ordered Al₀.₅Ga₀.₅P (space group P4̄m2) by r2SCAN => E_f -0.6 eV atom⁻¹
Ga₆P₄SbAs (space group Cm) by HSE06@PBE => calculated direct band gap 1.528 eV
CoNi₄Si₁₀ (space group C2/m), (001) biaxial strain, ε = +0.5% by MACE-MPA-0 (machine-learned potential) => cell volume per atom 13 A^3/atom
LiInSn₂O₆ (space group Pmm2) by MACE-MPA-0 (machine-learned potential) => cell volume per atom 14 A^3/atom